First-principles data

Co3NiNb2 [R-3m, No. 166] was studied in MACE-MPA-0 (machine-learned potential), where its mean atomic volume equals 12.8 Å³ per atom. Within r2SCAN meta-GGA, NiIr8 [I4/mmm, No. 139] (-1.5% strain applied along the [100] axis) is found to have a c of 3.837 Å, a crystal density of 21.39 g/cm³, a nearest-neighbor distance averaged over all atoms of 2.651 Å, a minimum distance from Ni to its nearest neighbors of 2.643 Å, a maximum distance from Ni to its first-shell neighbors of 2.703 Å and an average transverse strain of 0.376 %. Within r2SCAN meta-GGA, Cu4AuRh [Pmmm, No. 47] ((001) plane strained biaxially by -1.5%) is found to have a mean atomic volume of 12.9 Å³ per atom. SNF3 [Pnma] (at 4 GPa) was studied in rev-vdW-DF2, where its conduction-band effective mass equals 0.78 m0.